[transition-state theory on rev-vdW-DF2//r2SCAN+rVV10] amorphous SiO₂ with an areal OH density of 4.1 groups/nm², reaction O-SiH2(NEt2)* → O-SiH2(NHEt)* + CH2=CH2 (alkene elimination; following O-H* + SiH2(NEt2)2 → O-SiH2(NEt2)* + HNEt2; the grafted Si is bonded to one O of the surface), 1.45 nm² surface cell (remark: not checked against measurements; one patch of a glass that a learned potential made): log10 k (k in s⁻¹) at 100 °C = -10.0, log10 k (k in s⁻¹) at 200 °C = -5.1, log10 k (k in s⁻¹) at 300 °C = -1.9, log10 k (k in s⁻¹) at 400 °C = 0.4
[transition-state theory on rev-vdW-DF2//r2SCAN+rVV10] Cl-covered Si(110), reaction SiCl2(g) + Cl* → SiCl3* (insertion in a surface bond) at a surface Si atom, 1.25 nm² surface cell (remark: not checked against measurements; includes the strain of a crowded layer): common logarithm of the rate constant in s⁻¹ for the adsorbed reactant to cross the barrier at 800 °C = 5.6
[transition-state theory on ωB97M-V//r2SCAN+rVV10 with a CCSD(T) cluster correction] H-covered Si(001)-2×1, with one Ge atom just under the site, reaction H* + H* → H2(g) (recombinative desorption) at the two atoms of one dimer (Si-H and Si-H), 2.36 nm² cell (remark: r2SCAN+rVV10 missed its lab check on barriers): log10 k (k in s⁻¹) at 400 °C = -8.0, log10 k (k in s⁻¹) at 600 °C = -3.1, log10 k (k in s⁻¹) at 800 °C = 0.0, log10 k (k in s⁻¹) at 1000 °C = 2.1
[transition-state theory on ωB97M-V//r2SCAN+rVV10 with a CCSD(T) cluster correction] (0001) surface of β-Si₃N₄ covered by 6.0 NH₂ and 6.0 NH per nm², reaction N-H* + SiH3(NiPr2) → N-SiH3* + HNiPr2 (first ligand exchange), 1.50 nm² surface cell (remark: r2SCAN+rVV10 missed its lab check on barriers): common logarithm of the rate constant in s⁻¹ for the adsorbed reactant to cross the barrier at 100 °C = -7.3, common logarithm of the rate constant in s⁻¹ for the adsorbed reactant to cross the barrier at 200 °C = -3.2, common logarithm of the rate constant in s⁻¹ for the adsorbed reactant to cross the barrier at 300 °C = -0.6, common logarithm of the rate constant in s⁻¹ for the adsorbed reactant to cross the barrier at 400 °C = 1.3